DFT results

α-NiMoO4, magnesium-on-nickel substitution (site 1 of 2), 1 out of 4 | DFT (PBEsol) | total magnetization of the cell: 6 μB | largest on-site spin moment: 1.503 μB
RbPS3 [Immm, No. 71], neutral missing sulfur atom (3-fold site), 40-atom supercell | HSE06 hybrid DFT | average outward relaxation of the first-neighbor shell around the defect: -0.326 Å | maximum displacement of a host atom from its unrelaxed position: 0.352 Å
FrYS2 [R-3m, No. 166] | r2SCAN meta-GGA | elastic stiffness c44: 24.71 GPa | Voigt-Reuss-Hill Poisson ratio ν_VRH: 0.248 | longitudinal wave speed c_L in a polycrystal: 3.941 km s⁻¹ | shear sound speed (polycrystalline): 2.281 km s⁻¹ | Debye temperature (elastic): 242.7 K
Co2PdNi2 [R-3m] | r2SCAN meta-GGA | mean atomic volume: 11.6 Å³ per atom
Ba2TaRuO6 [Fm-3m, No. 225], niobium-on-tantalum substitution, 1 out of 4 | DFT (PBEsol) | substitution energy E_sub: 0.45 eV
Co8Si [I4/mmm], Zn substituting for Co (next to 11 Co and 1 Si), 1 in 24 | r2SCAN meta-GGA | density of electronic states g(E) within roughly 0.4 eV on either side of the Fermi level: 0.749 states/eV per atom | spin polarization near the Fermi level: -60.75 % | total magnetization of the cell: 39.42 μB | largest on-site spin moment: 1.846 μB
LiZrNiIn [F-43m, No. 216], neutral indium-on-nickel antisite defect, vs. pure elements, 32 atoms/cell | HSE06 hybrid DFT (remark: doubtful: it includes the strain energy of another functional's geometry) | energy of formation: 2.69 eV
Ti5In [P-62m, No. 189], neutral indium-on-titanium antisite defect (next to 2 In and 10 Ti), 36-atom supercell | HSE06 hybrid DFT | density of electronic states g(E) within roughly 0.4 eV on either side of the Fermi level: 0.621 states/eV per atom